Calculated properties

## BaMo0.25Nb0.75O3 in Pm-3m, random substitutional alloy
r2SCAN+U results
formation energy per atom: -3.11 eV atom⁻¹

## Ru0.25Cr0.75Si in P213, random alloy
r²SCAN results
formation energy per atom: -0.30 eV atom⁻¹

## BaZr0.5Nb0.5O3 in Pm-3m, random alloy
r²SCAN results
formation energy per atom: -3.34 eV atom⁻¹

## Ni0.5Fe0.5Al in Pm-3m, random alloy
r²SCAN results
formation energy per atom: -0.43 eV atom⁻¹